Computed values

When ordered PbS0.5Se0.5(100) (space group P4/nmm) (film thickness 6.4 Å) is calculated with DFT-LDA, the electron affinity is 4.2 eV.
When Nb substituting for W (next to 6 Te) in WSeTe (space group P-6m2) (1 in 8) is calculated with PBE+D3(BJ), the lattice constant a is 3.388 Å, the lattice constant c is 13.31 Å, the mean distance from the doped site to its 6 nearest neighbours is 2.756 Å and the change in volume per atom is 0.976 %.
When D022 VNi3(100) (film thickness 3.5 Å) is calculated with WC, the work function is 4.4 eV.
When a neutral tin vacancy (VSn) (site 2 of 2) in CuSn3O4 (space group Pmm2) (supercell size: 32 atoms) is calculated with PBE+D3(BJ), the mean outward shift of the defect site's first shell of neighbours is 0.064 Å and the largest shift of a host atom is 0.207 Å.
When the (111) surface of diamond-cubic Ge (space group Fd-3m) (6.7 Å film, hydrogen-capped) is calculated with r2SCAN meta-GGA, the electron affinity is 4.0 eV.
When the (10-10) surface of Zr2AlN (space group P63/mmc) (11.3 Å film) is calculated with DFT (PBEsol), the density of states within about 0.2 eV of the Fermi level is 0.663 states/eV per atom.
When a neutral tin vacancy (VSn) in Ba2TiSnO6 (space group Amm2) (supercell size: 40 atoms) is calculated with DFT (PBEsol), the theoretical widest gap near the Fermi level is 2.549 eV and the theoretical gap between filled and empty levels is 0.000 eV.
We ran DFT (PBE) on Ta2V3Si(10-10) (space group P6_3/mmc) (film thickness 8.6 Å) and found that its work function is 4.3 eV.